DFT results

According to HSEsol, selenium on the sulfur site (site 1 of 4) in hexagonal TiMo2TaS8 (space group P-6m2) (4.17% Se) has a DOS near E_F (about ±0.4 eV) of 0.214 states/eV per atom.
According to vdW-DF-C09, a neutral Pd-on-Au antisite (site 1 of 2) in La8Ir3PdAu4 (space group R-3m) (32-atom cell, from the pure elements) (remark: doubtful: it includes the strain energy of another functional's geometry) has a defect formation energy of 0.07 eV.
At the optB88-vdW level, monoclinic Cd3ZnTe2Se2 (space group C2) (remark: doubtful: it includes the strain energy of another functional's geometry) shows an E_f of -0.50 eV/atom.
At the DFT-LDA level, tetragonal SnGe2Si13 (space group P-42m) shows a theoretical largest spacing between adjacent energy levels near the Fermi level of 0.239 eV and a theoretical HOMO-LUMO gap of 0.239 eV.